Simulation summary

CsZnCdBO3Cl2 (space group R3, rhombohedral)
functional: DFT-PBEsol
formation energy: -1.80 eV per atom